Computed values

Task: estimate the RPBE//rev-vdW-DF2 result for RhH(PF₃) adsorbed on the Rh (111) facet (remark: the same calculation in rev-vdW-DF2 missed its lab check; a ligand is bound by another atom than usual).
Answer: reaction energy to form it from solid rhodium and gaseous HF, PH₃ and H₂ -1.26 eV

Q: What does r2SCAN ΔSCF on r2SCAN+rVV10 geometries give for an O atom (in Cl3H2HfO3Ti; bonded to H and Hf; accepting an H bond from O) of the adsorbed product of the step Hf-O-H* + TiCl4 → Hf-O-TiCl3* + HCl (earlier: HfCl4 binds at O-H and loses Cl as HCl, then H2O replaces the grafted group's Cl with OH, releasing HCl (three times)) on OH-terminated α-cristobalite SiO₂(101) bearing 4.9 single Si–OH groups per square nanometer (coverage = 0.61/nm2) (remark: not checked against measurements; the product may have lower forms)?
A: The EB(O 1s) − EB(O 1s of O bonded to 2 H in gas-phase H₂O) is -1.71 eV, the ΔBE_initial(O 1s) vs. O bonded to 2 H in H₂O(g) is 0.89 eV and the core-hole screening part of the O 1s CLS relative to O coordinated to 2 H in an isolated H₂O molecule is -2.60 eV.

Task: estimate the r2SCAN+rVV10 result for an m-HfO₂ (111) slab in vacuum (P21/c, 5 cation layers) (49 Å² surface cell, 1 NH₃ added to each of the top and bottom faces) (remark: not checked against measurements).
Answer: γ_surf (mean of both faces, relative to the crystal and free NH3 at 0 K) 1.17 J m⁻², energy with respect to the bulk monoclinic (P21/c) phase and isolated NH₃ at 0 K 355.9 meV per cation and binding energy per adsorbed NH₃ relative to the pristine film (negative for favorable binding) -1.688 eV

Task: estimate the HSE06 on r2SCAN geometries result for a Zn atom (with a share of the trapped electrons; neighbours O at 1.93, 2.05 and 2.06 Å; nearest metal Zn at 2.50 Å; 3.02 Å from the defect) at interstitial H (charge -1; as a hydroxyl; nearest metals Ga at 2.3 Å, Zn at 2.4 Å, Zn at 2.5 Å, Zn at 2.6 Å and Zn at 2.6 Å) in amorphous In-Ga-Zn oxide (In:Ga:Zn = 1:3:6) (remark: such values missed their lab check; a learned potential made the glass; metals trap two of the electrons, and in HSE06 such forms are almost never as stable as charge +1; includes a lasting rearrangement of the glass).
Answer: ⁶⁷Zn quadrupolar coupling constant C_Q 14.4 MHz and electric field gradient asymmetry parameter 0.44

Q: What does a collision-limit estimate on CCSD(T)//PBE0-D3(BJ) give for the gas-phase reaction MnF2 → MnF + F (remark: not checked against measurements)?
A: The upper limit of log10 k∞ (k∞ in s⁻¹) at 200 °C is -42.6, the upper limit of log10 k∞ (k∞ in s⁻¹) at 300 °C is -32.3 and the upper limit of log10 k∞ (k∞ in s⁻¹) at 400 °C is -25.0.

Q: What does r2SCAN+rVV10 give for a regular Zn-O bond near the interface of amorphous HfO2 on amorphous In3GaZn2O8 (0.9 Å into the amorphous HfO2 from interface 1, total charge 0, reaction: among the atoms of Zn-O + HF, a step that breaks O-H and Hf-O and forms Zn-O, O-Hf and O-H) (remark: one path at one site in one model; a more direct path may be much lower; more than one step, with one saddle converged; not checked against measurements)?
A: The energy at the top of the minimum-energy path relative to the unreacted neutral site and isolated HF is -0.03 eV.

Q: What does HSE06-D3(BJ)//r2SCAN+rVV10 give for the reaction [C4H10N]H* + HfCp(NMe2)3 → [C4H10N]Hf(C5H5)(NMe2)2* + HNMe2 (HfCp(NMe2)3 = (cyclopentadienyl)tris(dimethylamido)hafnium) at a full inhibitor layer of butylamine (bound by BuNH2 → C4H11N*; 1.7 per nm²) on amorphous Si₃N₄ with 4.3×10¹⁴ cm⁻² NH₂ and 4.3×10¹⁴ cm⁻² NH (1.16 nm² surface unit cell) (remark: not checked against measurements; a product has no bond to the surface, and might desorb; its edge-sharing tetrahedra may be unusually reactive; one patch of a glass that a learned potential made; other bonds change too; the slab has a lower form)?
A: The energy change of reaction from isolated reactants to adsorbed products is -0.70 eV and the energy of the separated products relative to the separated reactants is -0.40 eV.

Q: What does r2SCAN+rVV10 give for the reaction [C2H5S]* + HfCp(NMe2)3 → NMe2* + [C2H5S]Hf(C5H5)(NMe2)2 (HfCp(NMe2)3 = (cyclopentadienyl)tris(dimethylamido)hafnium) at a full inhibitor layer of ethanethiol (bound by EtSH → C2H5S* + ½ H2; 6.1 per nm²), less one molecule per cell, on bare (111) face of copper (1.48 nm² surface unit cell) (remark: not checked against measurements; the separated products may be too high)?
A: The energy of the separated products relative to the separated reactants is 1.23 eV.

Task: estimate the RPBE//r2SCAN+rVV10 result for the reaction SiH4(g) → SiH3* + H* (dissociative adsorption) at the two atoms of one dimer (bare Si and bare Si) on clean 2×1-reconstructed Si(001) surface with one Ge atom at the nearest like surface site to which the reaction site is not bonded (surface cell area 2.36 nm²) (remark: r2SCAN+rVV10 missed its lab check on barriers).
Answer: activation barrier from the adsorbed state 0.17 eV, ETS relative to separated reactants 0.32 eV, reverse reaction barrier 1.99 eV and energetic span δE, max(Ej − Ei) with state j after state i 0.32 eV

Task: estimate the HSE06 ΔSCF on r2SCAN+rVV10 geometries result for a C atom (bonded to 3 H and Al; one of 4 alike) of gaseous isopropoxodimethylaluminium dimer ([AlMe2(OiPr)]2) (one molecule in free space) (remark: its lab check passed, but lacked some of these elements).
Answer: C 1s core-electron binding energy (CEBE) relative to vacuum after calibration to a single measured line 288.95 eV and EB(C 1s) − EB(C 1s of C bonded to 4 H in gas-phase CH₄) -1.89 eV

Task: estimate the DFT-r2SCAN result for a free-standing 4 nm thick (111) film of Ir [Fm-3m] (18 atomic layers, 300 K, current along [10-1], by projection on atomic spheres) (remark: a lower magnetic state may have been missed).
Answer: proportion of the total ballistic conductance G_bal in atomic plane 1, counting from the top 7.0 %, proportion of the total ballistic conductance G_bal in atomic plane 2, counting from the top 5.9 %, proportion of the total ballistic conductance G_bal in atomic plane 3, counting from the top 5.1 %, proportion of the total ballistic conductance G_bal in atomic plane 4, counting from the top 5.1 %, proportion of the total ballistic conductance G_bal in atomic plane 5, counting from the top 5.4 % and proportion of the total ballistic conductance G_bal in atomic plane 6, counting from the top 5.5 %

Task: estimate the DFT (LDA) result for rutile-type TiO₂ with 2 substitutional Ga on the Ti sublattice and 1 vacancy on the O sublattice per 8-formula-unit cell (most stable configuration found, (110)-oriented film coherently strained on SnO₂, P1 symmetry, ideal rutile axes with a ≤ b) (remark: the same calculation in r2SCAN+rVV10 missed its lab check; for one orientation of the dopants; the cell is polar, so this may be a frozen ferroelectric's response; r2SCAN+rVV10 missed a lab check of how strain shifts anatase's soft mode; undoped rutile TiO2 comes out much too soft).
Answer: soft-mode frequency ωs in the a direction 67 1/cm, soft-mode frequency ωs in the b direction 67 1/cm, soft TO mode frequency for E ∥ c 67 1/cm, fraction of the a-axis ionic permittivity due to the soft mode 0.22, proportion of the ionic dielectric response along b arising from the soft phonon 0.33 and Δε_soft/ε_ion along c 0.13

Task: estimate the r2SCAN + one-dimensional multiphonon theory with HSE06 coupling result for Ni on Al's site in wurtzite AlN [P63mc] (net spin 2 μB at charge -1 and 1 μB at charge -2) (remark: from an extrapolated curve; other routes probably dominate; such values missed their lab check badly, and real capture can be far faster).
Answer: electron capture cross section by direct multiphonon emission at 300 K for the defect in charge state -1 5.1e-19 cm²

Task: estimate the DFT-r2SCAN result for an N vacancy near the Si₃N₄/polar-GaN interfaces (5.3 Å into amorphous Si₃N₄ from interface 2 (N face, (000-1), of GaN), site bonded to 3 Si, EF at the GaN VBM, relative to N₂ molecules) (remark: one site in one model; not checked against measurements).
Answer: formation energy of the defect with charge q = 0 3.04 eV and formation energy of the defect with charge q = -1 5.14 eV

Task: estimate the r2SCAN-D4//PBE0-D3(BJ) result for the gas-phase reaction Si(nPr)Cl3 + HF → SiFCl3 + C3H8 (remark: not checked against measurements; the barrier from the reactants' complex may be much higher).
Answer: enthalpy of activation at 298 K (one step, relative to separated reactants) 149.4 kJ/mol

Task: estimate the PBE0-D3(BJ)//ωB97X-D3(BJ) result for gaseous SiClBr2 (name: dibromochlorosilyl radical).
Answer: adiabatic IE 7.76 eV

Q: What does DFT-r2SCAN give for Mn diffusion via vacancies in ruthenium aluminide [Pm-3m] (substituting for Al, as a complex with a vacant Al site)?
A: The q_Bader(Mn) at the transition state is 0.76 e, the m_Mn at the TS is 3.52 μ_B, the relaxation volume at the saddle point is 2.3 Å3 and the minimum Mn-Ru distance at the transition state is 2.36 Å.

Task: estimate the rev-vdW-DF2 result for the (131) surface of TiSi2 [Fddd] (outer planes as cut: TiSi2/TiSi2/TiSi2/TiSi2 at depths of 0.0/0.6/2.3/2.9 Å, axes: 4.8 × 8.3 × 8.5 Å) (remark: not checked against measurements).
Answer: γ_surf 1.97 J m⁻²

Q: What does HSE06 on r2SCAN geometries give for an O atom (neighbours Ga at 1.79 Å (which has 4 O), Ga at 1.80 Å (4 O); 2.88 Å from the defect) at an O vacancy holding one H (charge -1; as H on metal; the missing O was bonded to 1 In, 1 Ga and 1 Zn; nearest metals Zn at 2.0 Å, In at 2.1 Å, Ga at 2.2 Å, Ga at 2.6 Å and Ga at 2.9 Å) in InGaZnO₄ in the amorphous phase (remark: such values missed their lab check; a learned potential made the glass; it may ionize in a larger cell; metals trap two of the electrons, and in HSE06 such forms are almost never as stable as charge +1)?
A: The ¹⁷O NMR quadrupolar coupling parameter C_Q is -5.72 MHz and the electric field gradient asymmetry parameter is 0.86.

Q: What does DFT-r2SCAN give for the point defect F_O in rutile (titanium dioxide) (defect charge of +1)?
A: The Ti Bader charge averaged over 3 atoms located 2.1 Å from the center of the defect is 2.34 e, the Bader partial charge q on one oxygen atom lying 2.5 Å from the defect center is -1.18 e, the O Bader charge averaged over 4 atoms located 2.7 Å from the center of the defect is -1.16 e, the O Bader charge averaged over 4 atoms located 2.8 Å from the center of the defect is -1.17 e, the O Bader charge averaged over 2 atoms located 2.9 Å from the center of the defect is -1.17 e and the O Bader charge averaged over 2 atoms located 3.3 Å from the center of the defect is -1.17 e.

Q: What does DFT-r2SCAN give for a free-standing 0.76 nm thick (111) film of ruthenium monosilicide [Pm-3m] (9-atomic-layer slab, Si termination on both surfaces, 300 K, current ∥ [1-21]) (remark: not checked against measurements)?
A: The width-normalised ballistic conductance for a chemical potential shift of -0.2 eV is 7.63 G₀/nm, the width-normalised ballistic conductance for a chemical potential shift of -0.1 eV is 7.07 G₀/nm, the width-normalised ballistic conductance for a chemical potential shift of +0.1 eV is 6.25 G₀/nm and the width-normalised ballistic conductance for a chemical potential shift of +0.2 eV is 4.61 G₀/nm.

Task: estimate the rev-vdW-DF2 result for adsorbed CH on Al₃Sc(111) (mixed Al/Sc termination, Al precoverage 13.8 nm⁻²) (1.16 nm² surface supercell).
Answer: net Bader charge of the adsorbate -2.09 e, change in surface work function after adsorption -0.14 eV and ω_max of the adsorbate (harmonic) 2910 1/cm

Q: What does ωB97M-V//ωB97X-D3(BJ) give for gaseous CoCl2(PH3) (name: dichloro(phosphine)cobalt)?
A: The Co 3d weight in the excess-electron MO of the relaxed anion is 86 %, the Cl 3p weight in the excess-electron MO of the relaxed anion is 5 %, the Co 4s weight in the excess-electron MO of the relaxed anion is 4 % and the excess-electron orbital RMS radius (optimised anion) is 1.1 Å.

Q: What does DFT (LDA) give for substoichiometric polar Pca2_1 Hf₀.₅Zr₀.₅O₂ with uncompensated oxygen vacancies occupying 3.12% of the O sublattice (film orientation (111), biaxial strain -2%, alloy model: one Hf₁₆Zr₁₆O₆₂ SQS, domain state: single, tensor axes: 1 = long axis, 3 = P direction from the fluorite reference) (remark: not checked against measurements)?
A: The piezoelectric strain coefficient d33,f of a clamped thin film, normal to the film plane is -3.48 pm/V.